Computed values

- MnB4 (space group Pnnm): LDA calculated band gap E_g 0.00 eV